An O atom (bonded to 2 Ga and 1 Zn; 3.70 Å from the defect) at interstitial H (charge +1; as a hydroxyl; nearest metals Ga at 2.4 Å, Ga at 2.4 Å, Ga at 2.6 Å, Zn at 2.7 Å and Zn at 3.1 Å) in amorphous Ga-Zn oxide (Ga:Zn = 5:1) was studied in r2SCAN (remark: not checked against measurements; a learned potential made the glass; without the cell's charged background, about 0.2 eV higher per unit of positive charge; with the core hole its sign may differ), where its initial-state contribution to the O 1s binding energy shift from the average over O atoms in the defect-free film equals -0.15 eV and its O 1s binding energy shift without final-state effects, relative to the same atom in the absence of the defect equals -0.19 eV.

Within PBEsol, an ordered substitutional alloy with Y occupying 1/16 of the Ru sites in Ru (space group P63/mmc) (neutral Ru15Y supercell, space group P-6m2, uniaxial tension along [0001], all other stress components relaxed) is found to have a true tensile stress σ at ε = 1% of 4.45 GPa, a true tensile stress σ at ε = 2.5% of 10.6 GPa, a true tensile stress σ at ε = 5% of 19.3 GPa, a true tensile stress σ at ε = 7.5% of 25.8 GPa, a true tensile stress σ at ε = 10% of 29.4 GPa and a true tensile stress σ at ε = 12.5% of 30.8 GPa.

Within r2SCAN molecular dynamics, the recoil ejection of As from the surface of GaAs(100)-(2×2), ending in As-S pairs (kick along the outward normal to the As atom, which has 2 As-Ga and 1 As-S bonds to the surface and is outermost, 1.28 nm² cell at 0 K, one trajectory after a recoil of 6.679 eV) is found to have an As restoring force (t = 286.47 fs) of 0.04 eV/Å.

Within r2SCAN on HSE06 geometries, Ga_Zr–Ta_Zr in baddeleyite (ZrO2) (charge -1, spin 1/2, about C1 symmetry, nucleus: Zr with 7 O at 2.04 to 2.28 Å, 3.42 Å from the atom with the most spin) (remark: hardly checked against measurements for such a metal; the isotropic part lacks core polarization; in a test radical the isotropic part was over 25% off the all-electron value) is found to have an axial hyperfine parameter b of ⁹¹Zr (defined by A∥ = a + 2b) of 0.54 MHz.

The etch step (*Ge)(*GeH)(*Si)Si(OH) + H2O(g) + H2O(g) → (*Ge)(*Si)Si(OH)2 + *GeH2 + H2O(g) (H2O breaking the Si-Ge dimer bond, with a second H2O as the proton's relay) on Si0.5Ge0.5(100)-(2×1):H (one H per dimer atom) (1.22 nm² surface cell, reaction at Si breaking its 2.46 Å bond, initial-state bond distances 1.66 Å (O), 2.36 Å (Si), 2.40 Å (Ge) and 2.46 Å (Ge)) was studied in transition-state theory on rev-vdW-DF2//r2SCAN+rVV10 (remark: r2SCAN+rVV10 missed its lab check on barriers; one random arrangement of the alloy; the saddle may be that of another motion), where its log10 of the rate constant in s⁻¹ for passage from the adsorbed state through the TS at 25 °C equals -2.9, its log10 of the rate constant in s⁻¹ for passage from the adsorbed state through the TS at 250 °C equals 3.1 and its log10 of the rate constant in s⁻¹ for passage from the adsorbed state through the TS at 600 °C equals 6.3.

The Co_Al defect in Al7BN8 (space group Cm) (alloy with ordered site occupancy, 4b crystallographic site with 4 adjacent nitrogen atoms, 1.90 Å away on average) was studied in DD-RSH-CAM, where its r_min(Co–N), charge state q = +3 equals 1.81 Å, its Δr(Co) from the lattice site, q = +3 equals 0.17 Å, its r_min(Co–N), charge state q = +2 equals 1.84 Å, its Δr(Co) from the lattice site, q = +2 equals 0.18 Å, its r_min(Co–N), charge state q = 0 equals 1.90 Å and its Δr(Co) from the lattice site, q = 0 equals 0.03 Å.

A Ta atom (bonded to 5 N at 1.97 to 2.53 Å; 2.0 Å from the defect's centre; in the electrode's outer plane) at an O vacancy (2.0 Å into the monoclinic HfO2(001) from the electrode's outer plane) in a stack of monoclinic HfO2(001) between TaN(001) electrodes was studied in r2SCAN (remark: one small model of the interface; the stack has a lower, rebuilt form; atoms move off their sites), where its Bader charge on Ta in the ground state equals 1.78 e.

CH3CH(CH2)NC(CH3)NCH(CH3)CH3 on the Ni/Si-terminated NiSi(010) surface (b < a < c setting) was studied in rev-vdW-DF2, where its shortest adsorbate-to-substrate C–Si bond distance equals 1.93 Å, its shortest adsorbate-to-substrate N–Si bond distance equals 1.85 Å, its d_max(C-C) within the adsorbate equals 1.53 Å and its r_max(C–N), adsorbate-internal bonds equals 1.51 Å.